According to LAK on r²SCAN geometries, an O atom (bonded to 2 In and 1 Ga; 3.17 Å from the defect) at an O vacancy holding one H (charge -1; as H on metal; the missing O was bonded to 2 In and 1 Zn; nearest metals In at 1.8 Å, In at 1.8 Å, Zn at 2.0 Å, Ga at 3.0 Å and Ga at 3.4 Å) in a-InGaZnO4 model prepared by cooling at 3 K/ps (remark: such values missed their lab check; a learned potential made the glass; metals trap two of the electrons, and in HSE06 such forms are almost never as stable as charge +1) has a quadrupole coupling C_Q of ¹⁷O of 4.02 MHz.